Calculated properties

compound	symmetry	system	theory	result
Sc8C5	C2/m, #12	-	r2SCAN+D3(BJ)-ATM	density of electronic states g(E) within roughly 0.4 eV on either side of the Fermi level 0.495 states/eV per atom
AlGaZnSc	Pmmm, #47	neutral V(Sc) center, periodic cell with 32 atoms	HISS	density of electronic states g(E) within roughly 0.4 eV on either side of the Fermi level 0.282 states/eV per atom
Sc6P2As3Sb	P-1, #2	Ge(As) center (site 1 of 2), 1-in-9 replacement	DFT-HSE06	density of electronic states g(E) within roughly 0.4 eV on either side of the Fermi level 0.121 states/eV per atom
Ir2RhTe6	C2/m, #12	Sb(Ir) center, 1-in-12 replacement	r2SCAN+SOC	density of electronic states g(E) within roughly 0.4 eV on either side of the Fermi level 0.320 states/eV per atom
ScLaP	I4/mmm, #139	Zr(Sc) center, doped with 10% zirconium	DFT-r2SCAN	density of electronic states g(E) within roughly 0.4 eV on either side of the Fermi level 1.100 states/eV per atom
Al2Cu4TiSc	P4/mmm, #123	neutral Sc(Cu) center, periodic cell with 32 atoms	DFT-PBEsol	density of electronic states g(E) within roughly 0.4 eV on either side of the Fermi level 0.445 states/eV per atom
Al3ZnAg4La2	C222, #21	Ge(Al) center (4-fold site), 1-in-9 replacement	DFT-HSE06	density of electronic states g(E) within roughly 0.4 eV on either side of the Fermi level 0.511 states/eV per atom
Cr2SrBa2O8	R3m, #160	N(O) center (site 1 of 4), 1-in-16 replacement	r2SCAN+rVV10	density of electronic states g(E) within roughly 0.4 eV on either side of the Fermi level 0.299 states/eV per atom; spin polarization ratio near the Fermi energy 98.69 %; net spin magnetic moment per cell 3 μB; largest local spin magnetic moment μ_spin 0.951 μB